Calculated properties

* dimerized (100) face of Si0.5Ge0.5 (2×1 reconstruction, every dimer atom singly H-terminated), reaction Ge-H* + SiH2Cl2 → Ge-SiH2Cl* + HCl, 1.22 nm² cell: r2SCAN+rVV10 (remark: one random arrangement of the alloy) newly formed Si-Ge bond length in the product 2.37 Å
* amorphous InGaZnO4 of low density (5.24 g/cm³), In atom (neighbours O at 2.10, 2.12, 2.15, 2.23, 2.29 and 2.38 Å; nearest metal Zn at 3.14 Å), defect-free, quenched sample 5: r2SCAN ΔSCF (remark: not checked against measurements; a learned potential made the glass) indium 3d core-level binding energy minus its mean value in the film without defects -0.09 eV
* Zn at the Cu(111)/TaN(0001) coincidence interface with Ta-terminated WC-type TaN, one solute atom per 0.66 nm², matched at 4:3 surface cells, rotated by 30°, TaN strained by -0.6% and -0.6%: GGA-PBEsol (remark: the same calculation in r2SCAN missed its lab check; an idealized interface, with no sites tried inside the TaN; the conductor would break within itself first) change in ideal work of separation per segregant atom, Rice-Wang thermodynamic model, segregant on the Cu fracture surface (negative if embrittling) -0.23 eV
* complexation equilibrium [Zn(C2O4)(H2O)4](aq) + C2O4²⁻(aq) ⇌ [Zn(C2O4)2(H2O)]²⁻(aq) + 3 H2O, ligand, in any protonation state: oxalate: PBE0-D3(BJ)/SMD//B3LYP-D4 with no outer waters (remark: the same calculation in ωB97M-V/SMD missed its lab check; the method's mean absolute error on like measurements is 8.8 log units) log10 of the stability constant at 25 °C 12.1
* CH3C(CH2)CH2 adsorbed on Al3Sc(111) exposing both Al and Sc atoms: r2SCAN+rVV10//rev-vdW-DF2 (remark: the same calculation in rev-vdW-DF2 missed its lab check) reaction energy of formation from gaseous CH4 and gaseous H2 3.32 eV
* Si3N4 on Si(001), Si atom (bonded to 1 H at 1.51 Å and 3 Si at 2.33 to 2.37 Å; 1.3 Å into the Si from the interface) in a stack: r2SCAN ΔSCF on HSE06 geometries (remark: atoms' shifts narrowly missed their lab check; one small model of the interface; the frozen core made Si's shifts 12% too large in test molecules) Si 2p binding energy shift relative to the average inside the Si layer 0.12 eV
* solution-phase equilibrium [Zn(C2H3O2)(H2O)5]⁺ ⇄ [Zn(C2H3O2)(OH)(H2O)3] + H⁺ + H2O (solvent: water), ligand, in any protonation state: acetate: PBE0-D3(BJ)/SMD//B3LYP-D4 with 12 explicit outer waters (remark: the same calculation in ωB97M-V/SMD missed its lab check; the method's mean absolute error on like measurements is 2.2 log units) ionisation constant pKa at 25 °C 5.6
* gas-phase dissociative ionization e⁻ + C6H5F → Ph + F⁺ + 2 e⁻, parent molecule: fluorobenzene: CCSD(T)//ωB97X-D3(BJ) minimum energy thermochemically required for the reaction at 0 K 22.73 eV